Computed values

1. rhombohedral Ta-Rh-Cu-Ni compound TaRhCuNi3 (R3m, no. 160): r2SCAN+rVV10 density of states N(E) averaged over approximately EF ± 0.4 eV 0.895 states/eV per atom, E_mix (ref. TaRhNi4 and TaRhCu4, both F-43m) 9.892 meV atom⁻¹
2. orthorhombic Hf2TiRh2NiAl3 (Amm2, no. 38), neutral Al monovacancy (4-fold site), supercell size: 27 atoms: r2SCAN meta-GGA density of states N(E) averaged over approximately EF ± 0.4 eV 0.508 states/eV per atom
3. ScTiRh (P4/nmm): r2SCAN+rVV10 density of states N(E) averaged over approximately EF ± 0.4 eV 0.851 states/eV per atom
4. VMo2NbSe8 (P-6m2): rVV10 density of states N(E) averaged over approximately EF ± 0.4 eV 0.360 states/eV per atom, spin polarization around the Fermi energy -12.09 %, largest on-site spin moment 0.934 Bohr magnetons
5. monoclinic Ti10ZnSb5 (titanium zinc antimonide) (C2, no. 5), neutral Ti antisite on the Sb site (next to 10 Ti), supercell size: 32 atoms: r2SCAN meta-GGA (remark: doubtful: the average over energy may be far from the value at the Fermi level itself, and can even change the other way) density of states N(E) averaged over approximately EF ± 0.4 eV 0.870 states/eV per atom
6. orthorhombic Nb-Rh compound NbRh (Pmma, no. 51), Au dopant on a Rh site (site 1 of 2), on 1 of 12 sublattice sites: r2SCAN meta-GGA density of states N(E) averaged over approximately EF ± 0.4 eV 0.819 states/eV per atom
7. tetragonal Sr2Pt3AuGe4 (strontium platinum gold germanide) (P-4m2, no. 115), neutral Pt monovacancy (5-fold site), supercell size: 30 atoms: r2SCAN meta-GGA density of states N(E) averaged over approximately EF ± 0.4 eV 0.416 states/eV per atom
8. trigonal Fe-Co-Ni compound FeCo2Ni (P3m1, no. 156): DFT (PBEsol) (remark: doubtful) density of states N(E) averaged over approximately EF ± 0.4 eV 1.194 states/eV per atom, spin polarization around the Fermi energy -29.89 %, isotropic shear modulus μ (Hill approximation) 109.7 GPa, Hill-averaged Young's modulus 283.2 GPa, single-crystal elastic constant C11 402.1 GPa, single-crystal elastic constant C12 180.2 GPa